First-principles data

formula	system	theory	remark	⟨d⟩ of the stretching bonds [Å]
amorphous SiO2 with 4.1 OH per nm²	band of the symmetric C-H stretch of CH3 bonded to Si (3 modes per cell) at the reacting site after the step O-H* + SiMe3Cl → O-SiMe3* + HCl, 1.5 nm² cell	rev-vdW-DF2	one small patch, and a learned potential made the glass; the product may have lower forms	1.103